Calculations on the (101) surface of non-polar orthorhombic (Pbcn) Hf0.5Zr0.5O2 (with water at a chemical potential of -1.0 eV from a free molecule's energy at 0 K, lowest termination found) with r2SCAN+rVV10 (remark: not checked against measurements) yield a surface energy of 1.79 J/m² and a water coverage of 0 H2O per nm².
With r2SCAN+rVV10, we obtain for the (010) surface of non-polar orthorhombic (Pbcn) HfO2 (with water at a chemical potential of -1.5 eV from a free molecule's energy at 0 K, lowest termination found) (remark: not checked against measurements) a surface energy of 1.74 J/m² and a water coverage of 0 H2O per nm².